DFT results

PET-OMAD-S (machine-learned potential) gives PtSn₃S₈ in #166 ((0001) biaxial strain, ε = -0.8%) a strain energy of 0.764 meV per atom and a mean in-plane normal stress in the tension-positive convention of -0.674 GPa.
GFN1-xTB (tight binding) predicts that SiGe in Pm (-3% uniaxial strain along [001]) has a strain energy of 6.939 meV per atom and an axial stress under uniaxial loading (tensile positive) of -3.164 GPa.
PET-MAD-S 1.6 (machine-learned potential) gives C15 yttrium dialuminide (ε_biax = +1% in the (001) plane, all other strains zero) a strain energy of 2.270 meV per atom and a mean in-plane normal stress in the tension-positive convention of 1.782 GPa.
DFT (LDA) gives rock-salt SrTe in Fm-3m (+2.4% uniaxial strain along [001]) a strain energy of 5.224 meV per atom and an axial stress under uniaxial loading (tensile positive) of 1.961 GPa.
PET-MAD-S 1.6 (machine-learned potential) predicts that Mo₅Ti₃N₈ in #25 (+1.5% uniaxial strain parallel to [001]) has a strain energy of 2.230 meV per atom and an axial stress under uniaxial loading (tensile positive) of 5.007 GPa.
SevenNet-l3i5 (machine-learned potential) predicts that AlGaSc₂O₆ in #187 ((0001) biaxial strain, ε = -3%) has a strain energy of 20.58 meV per atom and a mean in-plane normal stress in the tension-positive convention of -10.75 GPa.
MACE-MPA-0 (machine-learned potential) predicts that AlCuAgPt in #47 (+0.5% uniaxial strain parallel to [010]) has a strain energy of 0.095 meV per atom and an axial stress under uniaxial loading (tensile positive) of 0.407 GPa.
SevenNet-0 (machine-learned potential) gives ordered Ge₀.₂Si₀.₈ in #160 (+3% uniaxial strain parallel to [0001]) a strain energy of 6.655 meV per atom and an axial stress under uniaxial loading (tensile positive) of 3.321 GPa.
CHGNet 0.3.0 (machine-learned potential) predicts that In2GaScN4 in I-4 (+1.6% biaxial strain in the (100) plane) has a strain energy of 1.474 meV per atom and a mean in-plane normal stress in the tension-positive convention of 1.028 GPa.
vdW-DF-C09 gives PtHfS₄ in #10 ((100) biaxial strain, ε = -1%) a strain energy of 1.937 meV per atom and a mean in-plane normal stress in the tension-positive convention of -1.601 GPa.
DFT-PBE predicts that ordered Sn₀.₂₅Si₀.₂₅Ge₀.₅ in #156 ((0001) biaxial strain, ε = -1.6%) has a strain energy of 5.863 meV per atom and a mean in-plane normal stress in the tension-positive convention of -2.276 GPa.
PET-MAD-S 1.6 (machine-learned potential) gives Al₂Hf₄CN in #164 ((0001) biaxial strain, ε = +0.5%) a strain energy of 0.781 meV per atom and a mean in-plane normal stress in the tension-positive convention of 1.529 GPa.
DFT-PBE gives AuNaTe in #194 (+1% axial strain along [0001] at fixed cross-section) a strain energy of 0.123 meV per atom and an axial stress under uniaxial loading (tensile positive) of 0.243 GPa.
PET-OMAD-S (machine-learned potential) predicts that NbTaLu₂O₈ in #71 (-1.2% uniaxial strain parallel to [001]) has a strain energy of 0.960 meV per atom and an axial stress under uniaxial loading (tensile positive) of -2.076 GPa.
CHGNet 0.3.0+D3(BJ) (machine-learned potential) gives W3MoSe8 in Imm2 (+1% biaxial strain in the (001) plane) a strain energy of 1.276 meV per atom and a mean in-plane normal stress in the tension-positive convention of 1.003 GPa.
DFT (LDA) predicts that a 2D slab of HfSSe (+0.8% uniaxial strain along the shortest lattice vector) has a strain energy of 0.389 meV per atom and a uniaxial stress (tension positive) of 0.615 N/m.